Calculated properties

Crystal; Symmetry; Method; Result
InSbTi6; Pm-3, No. 200; DFT-r2SCAN; "absorptive part of the interband relative permittivity at 3 eV 12; absorptive part of the interband relative permittivity at 5 eV 8.0"
In2NiRh; P4/mmm, No. 123; DFT-r2SCAN; "absorptive part of the interband relative permittivity at 3 eV 8.8; absorptive part of the interband relative permittivity at 5 eV 7.7"
CaAu2Zn10; Fmmm; DFT-r2SCAN; "absorptive part of the interband relative permittivity at 0.5 eV 145; absorptive part of the interband relative permittivity at 0.75 eV 92; absorptive part of the interband relative permittivity at 1 eV 54; absorptive part of the interband relative permittivity at 1.25 eV 35; absorptive part of the interband relative permittivity at 1.5 eV 26; absorptive part of the interband relative permittivity at 2 eV 17"
Ca3Zn2Ge3; Cmcm; DFT-r2SCAN; "absorptive part of the interband relative permittivity at 3 eV 20; absorptive part of the interband relative permittivity at 5 eV 6.3"
Ru6PdP4; P-6m2; DFT-r2SCAN; "absorptive part of the interband relative permittivity at 0.5 eV 88; absorptive part of the interband relative permittivity at 0.75 eV 55; absorptive part of the interband relative permittivity at 1 eV 46; absorptive part of the interband relative permittivity at 1.25 eV 32; absorptive part of the interband relative permittivity at 1.5 eV 28; absorptive part of the interband relative permittivity at 2 eV 23"
BaAgAu; P-6m2; DFT-r2SCAN; "absorptive part of the interband relative permittivity at 0.5 eV 28; absorptive part of the interband relative permittivity at 0.75 eV 27; absorptive part of the interband relative permittivity at 1 eV 13; absorptive part of the interband relative permittivity at 1.25 eV 13; absorptive part of the interband relative permittivity at 1.5 eV 16; absorptive part of the interband relative permittivity at 2 eV 14"
In2Pd3Zn2; C2/m, No. 12; DFT-r2SCAN; "absorptive part of the interband relative permittivity at 3 eV 9.7; absorptive part of the interband relative permittivity at 5 eV 6.5"
ordered Ta0.5Nb0.5Au; Cmm2, No. 35; DFT-r2SCAN; "absorptive part of the interband relative permittivity at 0.5 eV 48; absorptive part of the interband relative permittivity at 0.75 eV 34; absorptive part of the interband relative permittivity at 1 eV 26; absorptive part of the interband relative permittivity at 1.25 eV 29; absorptive part of the interband relative permittivity at 1.5 eV 26; absorptive part of the interband relative permittivity at 2 eV 22"
TiNi3-type Pd3Th; -; DFT-r2SCAN; "absorptive part of the interband relative permittivity at 3 eV 22; absorptive part of the interband relative permittivity at 5 eV 14"
Mo4O12Sr; Im-3m, No. 229; r2SCAN+U; "absorptive part of the interband relative permittivity at 3 eV 4.8; absorptive part of the interband relative permittivity at 5 eV 3.9"
CaNiSb; I41md, No. 109; DFT-r2SCAN; "absorptive part of the interband relative permittivity at 0.5 eV 11; absorptive part of the interband relative permittivity at 0.75 eV 15; absorptive part of the interband relative permittivity at 1 eV 14; absorptive part of the interband relative permittivity at 1.25 eV 18; absorptive part of the interband relative permittivity at 1.5 eV 21; absorptive part of the interband relative permittivity at 2 eV 8.0"
Cr2GdSi2; I4/mmm, No. 139; DFT-r2SCAN; "absorptive part of the interband relative permittivity at 3 eV 17; absorptive part of the interband relative permittivity at 5 eV 7.6"
AlGa2Ta; I4/mmm, No. 139; DFT-r2SCAN; "absorptive part of the interband relative permittivity at 3 eV 34; absorptive part of the interband relative permittivity at 5 eV 19"
AgPtZr; I4mm, No. 107; DFT-r2SCAN; "absorptive part of the interband relative permittivity at 3 eV 8.9; absorptive part of the interband relative permittivity at 5 eV 15"
Ba3Mg8Zn3; Immm; DFT-r2SCAN; "absorptive part of the interband relative permittivity at 0.5 eV 78; absorptive part of the interband relative permittivity at 0.75 eV 58; absorptive part of the interband relative permittivity at 1 eV 46; absorptive part of the interband relative permittivity at 1.25 eV 28; absorptive part of the interband relative permittivity at 1.5 eV 21; absorptive part of the interband relative permittivity at 2 eV 14"
Ag2LaMg9; I41/amd, No. 141; DFT-r2SCAN; "absorptive part of the interband relative permittivity at 3 eV 10; absorptive part of the interband relative permittivity at 5 eV 1.8"
MgTi2Co3; P4/mmm; DFT-r2SCAN; "absorptive part of the interband relative permittivity at 3 eV 23; absorptive part of the interband relative permittivity at 5 eV 9.5"
Sr3Ca4Sn3N2; Cmmm; DFT-r2SCAN; "absorptive part of the interband relative permittivity at 3 eV 11; absorptive part of the interband relative permittivity at 5 eV 5.6"
indium(II) telluride; P63/mmc, No. 194; r2SCAN+rVV10; "absorptive part of the interband relative permittivity at 0.5 eV 11; absorptive part of the interband relative permittivity at 0.75 eV 12; absorptive part of the interband relative permittivity at 1 eV 9.2; absorptive part of the interband relative permittivity at 1.25 eV 8.2; absorptive part of the interband relative permittivity at 1.5 eV 10; absorptive part of the interband relative permittivity at 2 eV 8.2"
ordered AuIn0.5Ga0.5; C2/m, No. 12; DFT-r2SCAN; "absorptive part of the interband relative permittivity at 0.5 eV 51; absorptive part of the interband relative permittivity at 0.75 eV 63; absorptive part of the interband relative permittivity at 1 eV 29; absorptive part of the interband relative permittivity at 1.25 eV 30; absorptive part of the interband relative permittivity at 1.5 eV 43; absorptive part of the interband relative permittivity at 2 eV 21"
CaFeO6SnSr; F-43m, No. 216; r2SCAN+U; "absorptive part of the interband relative permittivity at 3 eV 1.8; absorptive part of the interband relative permittivity at 5 eV 1.0"
SrNbO3; R-3c; DFT-r2SCAN; "absorptive part of the interband relative permittivity at 0.5 eV 1.0; absorptive part of the interband relative permittivity at 0.75 eV 0.30; absorptive part of the interband relative permittivity at 1 eV 0.21; absorptive part of the interband relative permittivity at 1.25 eV 0.19; absorptive part of the interband relative permittivity at 1.5 eV 0.17; absorptive part of the interband relative permittivity at 2 eV 0.13"
LiS6Ti3; P-3m1, No. 164; r2SCAN+rVV10; "absorptive part of the interband relative permittivity at 3 eV 4.8; absorptive part of the interband relative permittivity at 5 eV 9.8"
InMg4Zn2; R-3m, No. 166; DFT-r2SCAN; "absorptive part of the interband relative permittivity at 3 eV 8.0; absorptive part of the interband relative permittivity at 5 eV 1.3"